Calculated properties

With r²SCAN, we obtain for rhombohedral Bi3Cd2Mg2K [R-3m, No. 166] (remark: without LO-TO splitting) a top zone-centre optical mode of 265 cm⁻¹.